{"compound": "orthorhombic MgAl2S4 (1 2 1)", "space_group": "#62", "method": "r2SCAN+rVV10", "surface energy γ [J/m²]": 0.8}
{"compound": "La8V7MoO32", "space_group": "P1", "system": "(-111) surface", "method": "DFT (r2SCAN)", "surface energy γ [J/m²]": 0.6}
{"compound": "cubic GdCu4Hg (1 1 0)", "space_group": "#216", "method": "DFT (r2SCAN)", "surface energy γ [J/m²]": 1.5}
{"compound": "hexagonal Zr6NiAl2 (11-21)", "space_group": "#189", "system": "spin polarisation off", "method": "DFT (r2SCAN)", "surface energy γ [J/m²]": 1.8}
{"compound": "triclinic Sn8Ge15RuO48 (0 1 0)", "space_group": "#1", "method": "DFT (r2SCAN)", "surface energy γ [J/m²]": 0.8}
{"compound": "double perovskite Ca3WO6 (0 0 1)", "method": "DFT (r2SCAN)", "surface energy γ [J/m²]": 1.1}
{"compound": "rhombohedral BiAs (01-15)", "space_group": "#160", "method": "r2SCAN+rVV10", "surface energy γ [J/m²]": 0.5}
{"compound": "orthorhombic TiWB2 (1 1 1)", "space_group": "#38", "method": "DFT (r2SCAN)", "surface energy γ [J/m²]": 3.3}
{"compound": "tetragonal La16IrSi11 (0 0 1)", "space_group": "#81", "method": "DFT (r2SCAN)", "surface energy γ [J/m²]": 1.0}
{"compound": "hexagonal CaAcIn (11-22)", "space_group": "#194", "method": "DFT (PBEsol)", "surface energy γ [J/m²]": 0.9}
{"compound": "monoclinic Mn3Pd7 (1 1 0)", "space_group": "#12", "method": "DFT (r2SCAN)", "surface energy γ [J/m²]": 1.8}
{"compound": "cubic HfPtZn2 (2 1 1)", "space_group": "#225", "method": "DFT (r2SCAN)", "surface energy γ [J/m²]": 1.4}